harmonic transition-state theory on optB88-vdW//rev-vdW-DF2 gives the Rh(100)-mediated fragmentation of Al(CH$_3$)* into Al* and CH$_3$* (remark: the same calculation in rev-vdW-DF2 missed its lab check on barriers) a log10 of the forward rate constant in s⁻¹ at 200 °C of 5.3, a log10 of the forward rate constant in s⁻¹ at 300 °C of 6.5, a log10 of the forward rate constant in s⁻¹ at 400 °C of 7.3 and a lg(k$_{rev}$/s⁻¹) at 300 °C, site-normalised, unit coverages of 10.0.
harmonic transition-state theory on RPBE//rev-vdW-DF2 predicts that CHCHNH$_2$_ads → CHCHNH_ads + H_ads on aluminum-terminated Ni$_2$Al$_3$(10-11) has a log10 of the forward rate constant in s⁻¹ at 200 °C of 6.7, a log10 of the forward rate constant in s⁻¹ at 300 °C of 7.9, a log10 of the forward rate constant in s⁻¹ at 400 °C of 8.9 and a lg(k$_{rev}$/s⁻¹) at 300 °C, site-normalised, unit coverages of -0.9.
harmonic transition-state theory on optB88-vdW//rev-vdW-DF2 predicts that the surface reaction CCCHO_ads → HCO_ads + C2_ads over Ir(100) (remark: the same calculation in rev-vdW-DF2 missed its lab check on barriers) has a log10 of the forward rate constant in s⁻¹ at 200 °C of 5.1, a log10 of the forward rate constant in s⁻¹ at 300 °C of 6.5, a log10 of the forward rate constant in s⁻¹ at 400 °C of 7.5 and a lg(k$_{rev}$/s⁻¹) at 300 °C, site-normalised, unit coverages of 6.6.
harmonic transition-state theory on optB88-vdW//rev-vdW-DF2 gives the reaction AlH3(N(CH3)3)* → AlH2(N(CH3)3)* + H* on Ru(0001) precovered with 3.1 Me-amd per nm² (1.59 nm² cell, Me-amd: N,N'-dimethylacetamidinate) (remark: the same calculation in rev-vdW-DF2 missed its lab check on clean surfaces' barriers; may be too fast, as any rise to the separated fragments isn't counted) a log10 of the forward rate constant in s⁻¹ at 200 °C of 11.9, a log10 of the forward rate constant in s⁻¹ at 300 °C of 12.2, a log10 of the forward rate constant in s⁻¹ at 400 °C of 12.4 and a log₁₀ of the reaction probability per gas-surface collision at 300 °C, without blocking by the layer of 0.0.
harmonic transition-state theory on RPBE//rev-vdW-DF2 predicts that breakdown of SiCl$_2$OCH(CH$_3$)$_2$ already adsorbed on Si/Ti-terminated Ti$_5$Si$_3$(0001) into CH$_3$CH(CH$_3$)O* and SiCl$_2$* (remark: the program warned about an electronic state; the barrier may be too low, as DFT didn't follow the whole path) has a log10 of the forward rate constant in s⁻¹ at 200 °C of 5.1, a log10 of the forward rate constant in s⁻¹ at 300 °C of 6.5, a log10 of the forward rate constant in s⁻¹ at 400 °C of 7.5 and a lg(k$_{rev}$/s⁻¹) at 300 °C, site-normalised, unit coverages of -0.8.
harmonic transition-state theory on optB88-vdW//rev-vdW-DF2 predicts that the cleavage of CH$_3$CHC* into CH$_2$CHC* and H* on Al/Cu-terminated η2-CuAl(001) (setting with b shortest and a longest) (remark: the same calculation in rev-vdW-DF2 missed its lab check on barriers; the barrier may be too low, as DFT didn't follow the whole path) has a log10 of the forward rate constant in s⁻¹ at 200 °C of 1.6, a log10 of the forward rate constant in s⁻¹ at 300 °C of 3.5, a log10 of the forward rate constant in s⁻¹ at 400 °C of 4.8 and a lg(k$_{rev}$/s⁻¹) at 300 °C, site-normalised, unit coverages of 5.2.
harmonic transition-state theory on rev-vdW-DF2 predicts that the surface reaction SiHCl$_3$* → SiCl$_3$* + H* on silicon-terminated CoSi$_2$(111) precovered with 1.3 iPr-amd/nm² (1.49 nm² cell, iPr-amd: N,N'-diisopropylacetamidinate) (remark: this method missed its lab check on clean surfaces' barriers; may be too fast, as any rise to the separated fragments isn't counted) has a log10 of the forward rate constant in s⁻¹ at 200 °C of 5.2, a log10 of the forward rate constant in s⁻¹ at 300 °C of 6.5, a log10 of the forward rate constant in s⁻¹ at 400 °C of 7.5 and a log₁₀ of the reaction probability per gas-surface collision at 300 °C, without blocking by the layer of -6.3.
harmonic transition-state theory on RPBE//rev-vdW-DF2 predicts that the reaction Ni(dmap)2* → Ni(CH3N(CH3)CH2C(CH3)O)(dmap)* + H* on Al/Ni-terminated NiAl(110) precovered with 7.3 CH3 per nm² (1.64 nm² cell, dmap: 1-dimethylamino-2-propoxide) (remark: may be too fast, as any rise to the separated fragments isn't counted; the reactant is unbound in this method, so this means little) has a log10 of the forward rate constant in s⁻¹ at 200 °C of -7.4, a log10 of the forward rate constant in s⁻¹ at 300 °C of -3.8 and a log10 of the forward rate constant in s⁻¹ at 400 °C of -1.3.
harmonic transition-state theory on rev-vdW-DF2 predicts that the reaction Cu(P(CH3)3)(acac)* → Cu(CH3C(O)CHC(CH2)O)(P(CH3)3)* + H* on Al-terminated θ-CuAl2(001) precovered with 15.9 Al per nm² (1.83 nm² cell, acac: acetylacetonate) (remark: this method missed its lab check on clean surfaces' barriers; an adsorbed state may be short-lived; the surface itself rearranges; may be too fast, as any rise to the separated fragments isn't counted) has a log10 of the forward rate constant in s⁻¹ at 200 °C of 2.2, a log10 of the forward rate constant in s⁻¹ at 300 °C of 4.2 and a log10 of the forward rate constant in s⁻¹ at 400 °C of 5.6.
harmonic transition-state theory on optB88-vdW//rev-vdW-DF2 gives the reaction Ti(CH3)Cl3* + H* → Ti(CH3)Cl2* + HCl* on Al-terminated γ-TiAl(110) precovered with 8.8 H per nm² (1.37 nm² cell) (remark: the same calculation in rev-vdW-DF2 missed its lab check on clean surfaces' barriers; only an estimate, as no saddle converged; may be too fast, as any rise to the separated fragments isn't counted) a log10 of the forward rate constant in s⁻¹ at 200 °C, per site at unit coverages of -8.8, a log10 of the forward rate constant in s⁻¹ at 300 °C, per site at unit coverages of -4.7 and a log10 of the forward rate constant in s⁻¹ at 400 °C, per site at unit coverages of -1.8.
harmonic transition-state theory on optB88-vdW//rev-vdW-DF2 predicts that the reaction H2* → 2 H* on Ni/Si-terminated NiSi(111) precovered with 1.9 (EtCp) per nm² (1.54 nm² cell) (remark: the same calculation in rev-vdW-DF2 missed its lab check on clean surfaces' barriers) has a log10 of the forward rate constant in s⁻¹ at 200 °C of 7.7, a log10 of the forward rate constant in s⁻¹ at 300 °C of 8.1, a log10 of the forward rate constant in s⁻¹ at 400 °C of 8.4 and a lg(k$_{rev}$/s⁻¹) at 300 °C, site-normalised, unit coverages of 1.0.
harmonic transition-state theory on RPBE//rev-vdW-DF2 predicts that the reaction MoO2(CH3)I* + H* → MoO2I* + CH4* on Mo(111) has a log10 of the forward rate constant in s⁻¹ at 200 °C, per site at unit coverages of 5.4, a log10 of the forward rate constant in s⁻¹ at 300 °C, per site at unit coverages of 6.9 and a log10 of the forward rate constant in s⁻¹ at 400 °C, per site at unit coverages of 7.9.
harmonic transition-state theory on rev-vdW-DF2 gives the reaction CH2NH2* → CH2NH* + H* on Si-terminated Mo5Si3(110) (remark: this method missed its lab check on barriers) a log10 of the forward rate constant in s⁻¹ at 200 °C of 3.1, a log10 of the forward rate constant in s⁻¹ at 300 °C of 4.7, a log10 of the forward rate constant in s⁻¹ at 400 °C of 5.8 and a lg(k$_{rev}$/s⁻¹) at 300 °C, site-normalised, unit coverages of -1.4.
harmonic transition-state theory on optB88-vdW//rev-vdW-DF2 gives the reaction Rh(acac)3* → Rh(CH3C(O)CC(CH3)O)(acac)2* + H* on Al/Rh-terminated RhAl(110) (acac: acetylacetonate) (remark: the same calculation in rev-vdW-DF2 missed its lab check on barriers; the barrier may be far too high, as the path may not begin at the reactant's lowest pose) a log10 of the forward rate constant in s⁻¹ at 200 °C of 1.3, a log10 of the forward rate constant in s⁻¹ at 300 °C of 3.5, a log10 of the forward rate constant in s⁻¹ at 400 °C of 5.0 and a log10 of the reactive sticking coefficient at 300 °C of -4.8.
harmonic transition-state theory on RPBE//rev-vdW-DF2 predicts that the reaction Ru(EtCp)2* → Ru(EtCp)* + (EtCp)* on Al-terminated RuAl(100) precovered with 13.6 H per nm² (slab cell with a surface area of 1.61 nm²) (remark: DFT didn't follow the whole path; may be too fast, as any rise to the separated fragments isn't counted) has a log10 of the forward rate constant in s⁻¹ at 200 °C of -2.7, a log10 of the forward rate constant in s⁻¹ at 300 °C of -0.1 and a log10 of the forward rate constant in s⁻¹ at 400 °C of 1.8.
harmonic transition-state theory on rev-vdW-DF2 gives the reaction Ni(cyclo[CCHCHCHCH])(NO)* → Ni(NO)* + cyclo[CCHCHCHCH]* on Ni(111) (remark: this method missed its lab check on barriers; a ligand is bound by another atom than usual; an adsorbate's ring lies on the surface, and has nearly left its metal; close to its periodic image, so may depend on the cell's size) a log10 of the forward rate constant in s⁻¹ at 200 °C of -0.2, a log10 of the forward rate constant in s⁻¹ at 300 °C of 2.1 and a log10 of the forward rate constant in s⁻¹ at 400 °C of 3.7.